First-principles data

Cd$_{2}$Si$_{2}$As$_{3}$Cl$_{3}$ [Cm, monoclinic] by rev-vdW-DF2 -> electronic density of states near the Fermi level (within about 0.2 eV) 0.159 states/eV per atom